First-principles data

Q: What does HISS give for a Ga vacancy with added H near the interface of amorphous SiO2 on amorphous InGaZnO4 (model 2) (a-InGaZnO4 side of interface 1, d = 2.4 Å) (remark: one site in one model; a metastable level in HSE06; the defect moves or rebonds away from this site; includes a wider rearrangement of the stack; the same calculation in HSE06 missed its lab check)?
A: The (+2/+1) charge transition level above the VBM of amorphous InGaZnO4 is 2.27 eV and the (+1/0) charge transition level above the VBM of amorphous InGaZnO4 is 1.84 eV.

Task: estimate the r2SCAN meta-GGA result for interstitial hydrogen near the interface between amorphous Al2O3 and the underlying amorphous InGaZnO4 (amorphous InGaZnO4 layer, 4.5 Å away from interface 1, bonded to 1 oxygen when the charge is +1 and to 1 gallium when it is -1) (remark: one site in one model; a metastable level in HSE06; the glass itself may hold the carrier; the H stays a proton, with its electrons on the stack's own atoms; the same calculation in HSE06 missed its lab check).
Answer: (0/-1) charge transition level above the VBM of amorphous InGaZnO4 0.15 eV